DFT results

DFT (PBEsol) gives the point defect Zn_Al in Rh5Al in Cmmm, #65 (site fraction 1/6) a substitutional energy of 1.4 eV. SevenNet-l3i5 (machine-learned potential) predicts that the (100) surface of Au9Sn in C2/m (4.7 Å film) has a surface formation energy of 0.8 J/m2. DFT (PBEsol) gives FeRuP2 in C2 a calculated energy band gap of 0.0 eV. PET-OMat-S (machine-learned potential) gives CoPtCu2 in I4/mmm, #139 a formation energy per atom of 0.0 eV per atom. r²SCAN+rVV10 gives the point defect Bi_Te (site 4 of 4) in Ge8SSe3Te4 in Pm, #6 (site fraction 1/8) a substitutional energy of 1.1 eV. rMS-RPBEl gives CaAu2AgAl2 in P-3m1, #164 (remark: doubtful: it includes the strain energy of another functional's geometry) a formation energy per atom of -0.6 eV per atom. r²SCAN+D4 predicts that an isolated sheet of Sb6SSe3Te5 in Cm, #8 (1L) (remark: doubtful) has a CBM depth below vacuum of 4.4 eV. WC gives Rb2Se5 in C2/m, #12 a frequency of the lowest Γ-point optical mode (negative values denote imaginary frequencies) of 49.14 cm^-1. DFT (r2SCAN) predicts that the (110) surface of ordered Mg0.5Zn0.5Pd in P4/mmm, #123 (6.2 Å thick layer) has a work function of 4.2 eV. DFT (PBEsol) gives the (010) surface of marcasite-type CoSe2 (17.2 Å thick layer) a work function of 5.1 eV. DFT (r2SCAN) gives the neutral point defect S_Se in Ga2SSe2 in I4_1md, #109 (50 atoms per supercell) a mean outward NN displacement Δr around the defect of -0.043 Å and a maximum host-atom displacement Δr_max of 0.082 Å. DFT (r2SCAN) predicts that Pt6Zn2PbSb3 in Pm, #6 has an incompressibility of 124 GPa. MS-B86bl gives the (001) surface of FeCo3Ge in Cmcm, #63 (4.0 Å thick layer) a magnetization M of 1.6 μ_B/atom. DFT (PBEsol) gives the (11-20) surface of UPt2Sn in P6_3/mmc, #194 (4.1 Å thick layer) a work function of 4.0 eV. DFT (r2SCAN) gives the neutral point defect V_As (site 4 of 4) in Ga6NAs4Sb in Cm, #8 (36 atoms per supercell) a DOS within ~0.4 eV of E_F of 0.125 states/eV per atom. DFT (r2SCAN) gives Sr6SiSn2 in P-62m, #189 a formation energy per atom of -0.6 eV per atom. N12 gives In substituting for Ga in ZnGaAsS in R3m (1 in 13) (remark: doubtful: it includes the strain energy of another functional's geometry) a substitutional energy of 0.7 eV. TM gives the neutral point defect Ni_i in Ni2AgTe3 in P-3m1, #164 (36 atoms per supercell) a DOS within ~0.4 eV of E_F of 0.401 states/eV per atom. DFT (r2SCAN) predicts that the point defect Se_Br in AcOBr in P4/nmm, #129 (Se doping level: 6.25%) has an a-axis lattice constant of 4.306 Å, a cell length c of 7.621 Å, a ⟨d⟩ from the doped site to its 18 NNs of 3.704 Å and a volumetric strain based on volume per atom of 0.215 %. DFT (PBEsol) gives the neutral point defect V_Pd in Sr3Pd6Bi2Sb in P-3m1, #164 (36 atoms per supercell) a DOS within ~0.4 eV of E_F of 0.334 states/eV per atom. DFT (PBEsol) predicts that LuSeO3Cl in Pnma, #62 has an average volume per atom of 17 Å3/atom. DFT (PBEsol) gives the (110) surface of Co5Pd in P4/mmm, #123 (7.2 Å thick layer) an average distance from each atom to its closest neighbor of 2.377 Å, a film thickness (nucleus to nucleus) of 5.816 Å and a shortest nearest-neighbor distance of 2.324 Å. mBEEF gives an isolated sheet of NbMoSe4 in C2/m, #12 (1L) a DOS within ~0.2 eV of E_F of 0.539 states/eV per atom. DFT (r2SCAN) predicts that P substituting for As (site 2 of 2) in Cs2Mo3As3 in P-6m2 (1 in 12) has an a-axis lattice constant of 10.83 Å, a cell length c of 4.454 Å, a ⟨d⟩ from the doped site to its 4 NNs of 2.498 Å and a volumetric strain based on volume per atom of -0.331 %. PET-MAD-S 1.6 (machine-learned potential) predicts that Ag6Al in I4/mmm, #139 has a modulus of rigidity (Hill average) of 30.35 GPa, a Hill-averaged Young's modulus of 81.28 GPa, an elastic stiffness coefficient c11 of 126.9 GPa, an elastic stiffness coefficient c12 of 54.95 GPa, an elastic stiffness coefficient c13 of 74.42 GPa and an elastic stiffness coefficient c33 of 97.00 GPa. SG4 predicts that an isolated sheet of HgPF6Br (remark: doubtful) has a CBM depth below vacuum of 7.3 eV. revM06 gives Ba2CdPoO6 in Fm-3m, #225 a calculated gap between the highest occupied and lowest unoccupied levels of 2.645 eV. DFT (r2SCAN) predicts that the point defect Al_Zn (next to 4 Pt and 4 Zn) in ZrPtZn2 in F-43m, #216 (site fraction 1/16) has a DOS within ~0.4 eV of E_F of 0.296 states/eV per atom. r²SCAN+SOC gives the (001) surface of ordered Si0.5Sn0.5 in Fmmm, #69 (H-capped slab of thickness 21.9 Å) a CBM depth below vacuum of 4.0 eV. rVV10 gives an isolated sheet of Mg3H4Si2O9 in P31m, #157 (2L) a cleavage energy E_cl of 1.0 J/m2. DFT (r2SCAN) gives the neutral point defect Ni_Pt in HfPtNiZn in I-4m2, #119 (32 atoms per supercell) a mean outward NN displacement Δr around the defect of -0.044 Å and a maximum host-atom displacement Δr_max of 0.086 Å. DFT (r2SCAN) predicts that the (110) surface of TiNbWAl in P4mm (6.9 Å film) has a work function of 4.7 eV.